Within r²SCAN with the coupling to phonons, Sc3TiN3 (space group Cm, no. 8) (spin-orbit: if heavy) is found to have a r2SCAN electronic specific heat coefficient γ, including any spin-orbit correction of 9.80 mJ/(mol K²).
CsSi2 (space group P-3m1, no. 164) (spin-orbit: if heavy) was studied in r²SCAN with the coupling to phonons, where its r2SCAN electronic specific heat coefficient γ, including any spin-orbit correction equals 2.96 mJ/(mol K²).
CoNiSiP (space group Pmc2_1, no. 26) (spin-orbit: if heavy) was studied in r²SCAN with the coupling to phonons, where its r2SCAN electronic specific heat coefficient γ, including any spin-orbit correction equals 3.66 mJ/(mol K²).
Ti4P3S (space group P-3m1, no. 164) (spin-orbit: if heavy) was studied in r²SCAN with the coupling to phonons, where its r2SCAN electronic specific heat coefficient γ, including any spin-orbit correction equals 9.97 mJ/(mol K²).
Ti2MoCu (space group P4/mmm, no. 123) (spin-orbit: if heavy) was studied in r²SCAN with the coupling to phonons, where its r2SCAN electronic specific heat coefficient γ, including any spin-orbit correction equals 14.23 mJ/(mol K²).
Sc5SiSe4 (space group I4/m, no. 87) was studied in r²SCAN with the coupling to phonons, where its r2SCAN electronic specific heat coefficient γ, including any spin-orbit correction equals 15.66 mJ/(mol K²).
Ti4NbN4 (space group I4/m, no. 87) (spin-orbit: if heavy) was studied in r²SCAN with the coupling to phonons, where its r2SCAN electronic specific heat coefficient γ, including any spin-orbit correction equals 13.27 mJ/(mol K²).
Within r²SCAN with the coupling to phonons, ScGe2 (space group Cmcm) (spin-orbit: if heavy) is found to have a r2SCAN electronic specific heat coefficient γ, including any spin-orbit correction of 3.91 mJ/(mol K²).
Zr8Tc (space group C2/m, no. 12) was studied in r²SCAN with the coupling to phonons, where its r2SCAN electronic specific heat coefficient γ, including any spin-orbit correction equals 37.05 mJ/(mol K²).
Sr2Ni2Cu (space group P-3m1, no. 164) (spin-orbit: if heavy) was studied in r²SCAN with the coupling to phonons, where its r2SCAN electronic specific heat coefficient γ, including any spin-orbit correction equals 8.41 mJ/(mol K²).
Mg4RhCu6P6 (space group Im-3m, no. 229) (spin-orbit: if heavy) was studied in r²SCAN with the coupling to phonons, where its r2SCAN electronic specific heat coefficient γ, including any spin-orbit correction equals 24.25 mJ/(mol K²).
Within r²SCAN with the coupling to phonons, Zr5Ge3 (space group P6_3/mcm, no. 193) is found to have a r2SCAN electronic specific heat coefficient γ, including any spin-orbit correction of 9.37 mJ/(mol K²).